First-principles data

gas-phase reaction Ta(SiCl3)Cl4 → TaCl4 + SiCl3 by CCSD(T)//PBE0-D3(BJ) (remark: not checked against measurements) -> enthalpy of bond dissociation at 298 K 192.3 kJ mol⁻¹
gas-phase reaction ZrCl3I → ZrCl2I + Cl by CCSD(T)//PBE0-D3(BJ) (remark: not checked against measurements) -> enthalpy of bond dissociation at 298 K 469.0 kJ mol⁻¹
gas-phase reaction CaI2 → CaI + I by PBE0-D3(BJ) (remark: not checked against measurements) -> enthalpy of bond dissociation at 298 K 349.6 kJ mol⁻¹, reaction entropy change at 298 K, 1 bar 123 J/(mol K)
the gas-phase reaction Si(OMe)3(Me-amd) → Si(OMe)3 + Me-amd, Me-amd: N,N'-dimethylacetamidinato by CCSD(T)//PBE0-D3(BJ) (remark: not checked against measurements; the program warned about an electronic state) -> enthalpy of bond dissociation at 298 K 452.2 kJ mol⁻¹
gas-phase reaction Ge(nPr)4 → Ge(nPr)3 + nPr by PBE0-D3(BJ) -> enthalpy of bond dissociation at 298 K 311.8 kJ mol⁻¹, reaction entropy change at 298 K, 1 bar 218 J/(mol K)
the gas-phase reaction P(SH)3 → P(SH)2 + SH by ωB97M(2)//PBE0-D3(BJ) (remark: not checked against measurements) -> enthalpy of bond dissociation at 298 K 257.9 kJ mol⁻¹
the gas-phase reaction Cu(hfac)(SMe2) → Cu(hfac) + Me2S, hfac: hexafluoroacetylacetonato by ωB97M-V//PBE0-D3(BJ) (remark: this method missed its lab check) -> enthalpy of bond dissociation at 298 K 138.4 kJ mol⁻¹, ΔG (298 K, 1 bar) 93 kJ mol⁻¹, ΔG (500 K, 1 bar) 60 kJ mol⁻¹, ΔG (700 K, 1 bar) 27 kJ mol⁻¹
gas-phase reaction RhBr2 → RhBr + Br by PBE0-D3(BJ) (remark: not checked against measurements; spin-orbit coupling is treated only roughly) -> enthalpy of bond dissociation at 298 K 258.5 kJ mol⁻¹, reaction entropy change at 298 K, 1 bar 123 J/(mol K)